Li3Ag [I4/mmm, no. 139] by PBE → volume 17.0 Å^3/atom